{"formula": "dehydrated a-SiO₂ (strained, exposed Si sites, 1.4 free OH nm⁻²)", "case": "surface O atom (bonded to 2 Si, and to Al of the adsorbate; 1.9 Å below the adsorbate-free surface's top heavy atom) beside reacted AlMe3 (split into C2H6Al (on O) and CH3 (on Si)), adsorption density 0.69 nm⁻²", "xc": "r²SCAN ΔSCF on r²SCAN+rVV10 geometries", "remark": "its lab check passed, but had no case like this; one small patch, and a learned potential made the glass; the surface is metastable, as it has a lower form; other products may be lower", "core-level O 1s binding energy (from the vacuum level of the adsorbate-free surface, calibrated to one measured line) [eV]": 538.97, "core-level O 1s binding-energy shift (relative to the substrate's own line) [eV]": 0.80, "initial-state part of the O 1s shift (relative to the substrate's own line) [eV]": 1.29, "final-state (screening) part of the O 1s shift (relative to the substrate's own line) [eV]": -0.49}
{"formula": "amorphous HfO₂ bearing 6.7 OH groups per square nanometer", "case": "O atom (bonded to C, and to Hf of the surface) of intact adsorbed HCOOH, adsorption density 0.84 nm⁻²", "xc": "PBEsol ΔSCF on r²SCAN+rVV10 geometries", "remark": "its lab check passed, but had no case like this; one small patch, and a learned potential made the glass; at best metastable, as a reacted form is lower; less sure, as electrons probably drifted into a level that the hole pulls down", "core-level O 1s binding energy (from the vacuum level of the adsorbate-free surface, calibrated to one measured line) [eV]": 537.57, "core-level O 1s binding-energy shift (relative to the substrate's own line) [eV]": 3.06}
{"formula": "hydroxylated α-Al₂O₃(0001) termination with 15.3 μ-OH/nm²", "case": "surface O atom (bonded to H and Al, and to Al of the adsorbate; donating 2 H bonds to O; 0.2 Å above the adsorbate-free surface's top heavy atom) beside intact adsorbed AlMeCl2, adsorption density 0.73 nm⁻²", "xc": "PBEsol ΔSCF on r²SCAN+rVV10 geometries", "remark": "its lab check passed, but had no case like this", "core-level O 1s binding energy (from the vacuum level of the adsorbate-free surface, calibrated to one measured line) [eV]": 536.58, "core-level O 1s binding-energy shift (relative to the substrate's own line) [eV]": 2.24}
{"formula": "clean W(110) surface", "case": "O atom (bonded to 3 W of the surface; one of 4 alike) of reacted RuO4 (split into Ru (on W) and 4 × O (on W)), adsorption density 0.88 nm⁻²", "xc": "RPBE ΔSCF on r²SCAN+rVV10 geometries", "remark": "its lab check passed, but had no case like this; other products may be lower", "core-level O 1s binding energy (from the Fermi level, calibrated to one measured line) [eV]": 530.50}
{"formula": "Mo(110)-(2×1) with 0.5 ML of O in threefold hollow sites", "case": "surface O atom (bonded to 3 Mo, and to Ga of the adsorbate; 0.2 Å above the adsorbate-free surface's top heavy atom; one of 2 alike) beside reacted GaMe3 (split into C2H6Ga (on O) and CH3 (on Mo)), adsorption density 0.89 nm⁻²", "xc": "PBEsol ΔSCF on r²SCAN+rVV10 geometries", "remark": "its lab check passed, but had no case like this; other products may be lower", "core-level O 1s binding energy (from the Fermi level, calibrated to one measured line) [eV]": 530.92}
{"formula": "Si(100)-(2×1) with two H atoms per dimer, one at each end", "case": "O atom (in C4H9O; bonded to C, and to Si of the surface) of reacted butanal (turned into C4H9O (with H from the slab, on Si)), adsorption density 0.85 nm⁻²", "xc": "PBEsol ΔSCF on r²SCAN+rVV10 geometries", "remark": "other products may be lower", "core-level O 1s binding energy (from the vacuum level of the adsorbate-free surface, calibrated to one measured line) [eV]": 536.24}
{"formula": "TiN(001)/m-HfO₂(010)/TiN(001) stack", "case": "O atom (bonded to 1 Ti at 1.79 Å and 1 Hf at 1.99 Å with an angle of 148°; bonded to the added Ti; 4.2 Å into the monoclinic HfO2(010) from the electrode's outer plane) at Ti on Hf's site (3.3 Å into the monoclinic HfO2(010) from the electrode's outer plane) in a stack", "xc": "r²SCAN ΔSCF", "remark": "atoms' shifts narrowly missed their lab check; one small model of the interface; the stack has a lower, rebuilt form; includes a wider rearrangement of the stack; the oxide's binding energies are probably too high", "core-level O 1s binding energy (from the Fermi level, calibrated to one measured line) [eV]": 530.94}
{"formula": "Ru(0001), with a quarter layer of O in hcp hollows (2×2)", "case": "surface O atom (bonded to Ru, and to Si of the adsorbate; 0.9 Å above the adsorbate-free surface's top heavy atom) beside reacted SiH3 (split into SiH2 (on O and Ru) and H (on Ru)), coverage 0.99 per nm²", "xc": "RPBE ΔSCF on r²SCAN+rVV10 geometries", "remark": "its lab check passed, but had no case like this; other products may be lower", "core-level O 1s binding energy (from the Fermi level, calibrated to one measured line) [eV]": 529.10}
{"formula": "hydroxylated m-ZrO₂(-111) at a bridging OH coverage of 4.5 nm⁻²", "case": "surface O atom (bonded to Zr, and to Zr of the adsorbate; accepting an H bond from O; 0.4 Å above the adsorbate-free surface's top heavy atom) beside the adsorbed product of the step O-Zr(NMe2)3* + H2O → O-Zr(NMe2)2(OH)* + HNMe2 (earlier: Zr(NMe2)4 binds at O-H and loses NMe2 as HNMe2), adsorption density 0.75 nm⁻²", "xc": "PBEsol ΔSCF on r²SCAN+rVV10 geometries", "remark": "its lab check passed, but had no case like this; the product may have lower forms", "core-level O 1s binding energy (from the vacuum level of the adsorbate-free surface, calibrated to one measured line) [eV]": 534.73, "core-level O 1s binding-energy shift (relative to the substrate's own line) [eV]": -0.10}